Simulation summary

With PBE0-D3(BJ)//ωB97X-D3(BJ), we obtain for gaseous CrI2 (name: chromium diiodide) (remark: not checked against measurements; an electronic state is unsure; probably a little low, as the bonds to iodine come out too short) a vertical detachment energy (VDE) of the anion of 2.99 eV.